Computed values

Task: estimate the HSE06+D3 result for ordered HfS$_{1.5}$Se$_{0.5}$ (space group Pm, no. 6) (under biaxial strain of -2.25% in the (100) plane).
Answer: longest Hf–X distance (X = first-shell neighbor) 2.641 Å and (100) out-of-plane strain 0.787 %

Task: estimate the DFT-r2SCAN result for the hafnium lead oxide Hf$_{3}$PbO$_{8}$ (space group Immm, no. 71) (under biaxial strain of -3% in the (001) plane).
Answer: longest Hf–X distance (X = first-shell neighbor) 2.088 Å and (001) out-of-plane strain 1.219 %

Task: estimate the DFT-r2SCAN result for MgHfAg4 (space group Cmmm).
Answer: longest Hf–X distance (X = first-shell neighbor) 2.971 Å

Q: What does DFT-r2SCAN give for ScHf$_{4}$Ti intermetallic (space group Amm2, no. 38) (under biaxial strain of +1.2% in the (100) plane)?
A: The longest Hf–X distance (X = first-shell neighbor) is 3.282 Å and the (100) out-of-plane strain is -0.798 %.

Q: What does r²SCAN+D3(BJ) give for hafnium triselenide (space group P2$_{1}$/m, no. 11) (+1.5% [010] uniaxial strain)?
A: The longest Hf–X distance (X = first-shell neighbor) is 2.870 Å and the average lateral strain is -0.316 %.

Q: What does DFT-HSE06 give for HfCaNa2Te4 (space group P2/m) (at p = 4 GPa)?
A: The longest Hf–X distance (X = first-shell neighbor) is 2.905 Å and the change in cell volume is -9.937 %.

Q: What does DFT-r2SCAN give for the strontium hafnium oxide Sr$_{2}$Hf$_{3}$O$_{8}$ (space group C2/m, no. 12) (external pressure of 4.5 GPa)?
A: The longest Hf–X distance (X = first-shell neighbor) is 2.199 Å and the change in cell volume is -3.550 %.

Q: What does DFT-r2SCAN give for HfAl$_{5}$ intermetallic (space group Cmmm, no. 65) (+2% [001] uniaxial strain)?
A: The longest Hf–X distance (X = first-shell neighbor) is 2.934 Å and the average lateral strain is -0.701 %.

Task: estimate the DFT-r2SCAN result for Sc$_{9}$Hf$_{2}$Zr intermetallic (space group Immm, no. 71) (-1.5% [010] uniaxial strain).
Answer: longest Hf–X distance (X = first-shell neighbor) 3.275 Å and average lateral strain 0.573 %

Q: What does DFT-r2SCAN give for ordered Hf$_{0.5}$Ti$_{2.5}$MoGa$_{2}$ (space group C2/m, no. 12) (under biaxial strain of +1.6% in the (001) plane)?
A: The longest Hf–X distance (X = first-shell neighbor) is 3.468 Å and the (001) out-of-plane strain is -1.107 %.

Q: What does DFT-HSE06 give for the rubidium copper hafnium sulfide Rb$_{2}$Cu$_{2}$HfS$_{4}$ (space group C222, no. 21)?
A: The longest Hf–X distance (X = first-shell neighbor) is 2.379 Å.

Task: estimate the DFT-r2SCAN result for ordered Hf$_{0.5}$Zr$_{0.5}$O$_{2}$ (space group Cmmm, no. 65) (under biaxial strain of +1% in the (100) plane).
Answer: longest Hf–X distance (X = first-shell neighbor) 2.106 Å and (100) out-of-plane strain -0.402 %

Q: What does DFT-r2SCAN give for Hf3SnO8 (space group I-42m) (remark: doubtful: the result may have an error that comes from the set-up or the analysis)?
A: The longest Hf–X distance (X = first-shell neighbor) is 2.272 Å.

Task: estimate the DFT-r2SCAN result for HfTi$_{4}$Mn intermetallic (space group C2/m, no. 12) (under biaxial strain of -2.4% in the (001) plane).
Answer: longest Hf–X distance (X = first-shell neighbor) 3.130 Å and (001) out-of-plane strain 1.783 %

Q: What does DFT-r2SCAN give for hafnium oxide (space group Pca2$_{1}$, no. 29) (under biaxial strain of -2% in the (100) plane)?
A: The longest Hf–X distance (X = first-shell neighbor) is 2.219 Å and the (100) out-of-plane strain is 1.350 %.

Task: estimate the DFT-r2SCAN result for ScHfZr3 (space group Cm) (+1.6% biaxial strain in the (001) plane).
Answer: longest Hf–X distance (X = first-shell neighbor) 3.252 Å and (001) out-of-plane strain -1.604 %